Computed values

Ti6Ga2C in P4/mmm / DFT-LDA / near-Fermi-level density of states (DOS, window half-width ≈ 0.2 eV): 1.052 states/eV per atom